Calculated properties

crystal	space group	functional	net magnetic moment [μB/atom]
Cs2ZnFeO4	I-4	r2SCAN+U	0.50
KLuHf2O6	P21/m	GGA-PBE	0.00
SnP2Se6	C2	r2SCAN+rVV10	0.00
CaCd2P2	P-3m1	r²SCAN	0.00
ThRhH6	P-6	r²SCAN	0.00
Y4Ag4O9	Cm	r²SCAN	0.00
NiCo3O4	Pmn21	r2SCAN+U	0.12
Pd2As	Fm-3m	r²SCAN	0.00
Ca13Ni2Zn3	Immm	r²SCAN	0.00
Na11Mn8(PO4)P8	P2	r²SCAN	0.00
ZnCoF5	C2/c	r2SCAN+U	0.00
BaVS3	C2/c	r²SCAN	0.00
V6Ge2C	P-3m1	r²SCAN	0.00
TlPt2S3	R-3m	r2SCAN+rVV10	0.00
RhO(OH)	R3m	r2SCAN+D4	0.00
BaSrFe4O8	P-31m	r2SCAN+U	0.00
YIn(AsO4)2	I-4m2	r2SCANh	0.00
RbGdS4	P4/nbm	r²SCAN	0.00
PdPbSn	F-43m	r²SCAN	0.00
MgAl2O4 spinel	-	r²SCAN	0.00
MnFeCl4	P21212	r²SCAN	0.00
ordered MoTe1.25Se0.75	P3m1	r2SCAN+rVV10	0.00
Li2CuO3	C2/m	r²SCAN	0.00
CsAu3Se2	P-3m1	r²SCAN	0.00
NaWAsO6	P312	r²SCAN	0.00
Rb2Sn(CO3)2	R-3m	r²SCAN	0.00
LiBiO2	Ibam	r2SCAN+D3	0.00
LaMnSiF	P4/nmm	r²SCAN	0.00
KAl(SO4)2	P-3	HSE	0.00
LaCrO3	R-3c	r2SCAN+U	0.00
LiBaBi	P4/nmm	r²SCAN	0.00
K2C2O4	Pbam	r²SCAN	0.00